DFT results

rubidium hexatitanate (C2/m) by r²SCANh -> total (electronic + ionic) dielectric constant 34